Computed values

According to M05-2X, RhNiTlCl6 in P-31m has a net spin moment of 0.2 μB per atom.
According to DFT (LDA), Pd3NiAu2 in P4/mmm (spins ferromagnetic) has a net spin moment of 0.2 μB per atom.
According to rev-vdW-DF2, Zr2VS4Se2 in P3m1 has a net spin moment of 0.1 μB per atom.
According to DFT (r2SCAN), In2AgSn2Co3 in R3m has a net spin moment of 0.4 μB per atom.
According to DFT (r2SCAN), Ni8Mg in I4/mmm has a net spin moment of 0.5 μB per atom.
According to WC, PtEu2 in Fm-3m has a net spin moment of 4.7 μB per atom.
At the DFT (r2SCAN) level, Ni2UP2O10 in P-1 shows a net spin moment of 0.0 μB per atom.
At the DFT (r2SCAN) level, PdPt4FeP in P4/mmm shows a net spin moment of 0.0 μB per atom.
At the hybrid DFT (HSE06) level, NiPd4In in Cmmm shows a net spin moment of 0.2 μB per atom.
According to DFT (r2SCAN), CoPtFe3Mn3 in P4mm has a net spin moment of 2.4 μB per atom.
At the PBEsol+SOC level, Sn2CoFe4 in R-3m (at p = 12 GPa) shows a net spin moment of 1.4 μB per atom.
According to TM, Ni2FeB in Pnma (+1.5% isotropic strain within the (001) plane) has a net spin moment of 0.7 μB per atom.
At the hybrid DFT (HSE06) level, Mn2HfCa3O9 in P-3m1 (in the unit cell of Sr3HfMn2O9) shows a net spin moment of 0.0 μB per atom.
According to r2SCAN+SOC, AlFe2TiO6 in P4/mmm has a net spin moment of 0.8 μB per atom.
According to hybrid DFT (HSE06), MnSe2 in P-3m1 (120° spiral magnetic order) has a net spin moment of 0.0 μB per atom. Experiment gives MnSe2 (P-3m1) a saturation moment per atom of 1.3 μB (monolayer, film, approximate, MBE-grown on GaSe-seeded GaAs).
At the DFT (r2SCAN) level, Cd3Tm in Pm-3m shows a net spin moment of 0.3 μB per atom.
At the DFT (r2SCAN) level, PuPb in Cmmm shows a net spin moment of 3.0 μB per atom.
According to DFT-PBEsol, MnPdRhFe in I-4m2 (at p = 3 GPa) has a net spin moment of 0.0 μB per atom.
At the DFT (LDA) level, Fe4B3 in C2/c (+4.5% shear strain between [001] and [010]) shows a net spin moment of 0.9 μB per atom.
At the DFT (r2SCAN) level, Al6Pt3Ni2Co in Pm (in the unit cell of CoNi2Cu3Al6) shows a net spin moment of 0.1 μB per atom.
At the DFT-PBEsol level, Pt7Mn in I4/mmm shows a net spin moment of 0.6 μB per atom.
At the N12 level, Rh3CrCa2 in R-3m shows a net spin moment of 0.0 μB per atom.
According to hybrid DFT (HSE06), Fe2Pr2O3Se2 in I4/mmm (-1.5% isotropic strain within the (001) plane) has a net spin moment of 1.3 μB per atom.
At the DFT (r2SCAN) level, NbNiGe2 in P4/nmm (antiferromagnetic order between adjacent (100) planes) shows a net spin moment of 0.0 μB per atom.